First-principles data

Task: estimate the PBEsol result for randomly placed Ag atoms on Al sites in NiAl (Pm-3m) (6.1 defects per 100 lattice sites, i.e. 12% of the Al sublattice).
Answer: root mean square deviation (RMSD) of atomic positions from the lattice sites 0.09 angstrom and maximum principal strain relative to the perfect crystal at equal volume, in any cell, ±2 percentage points 0.8 %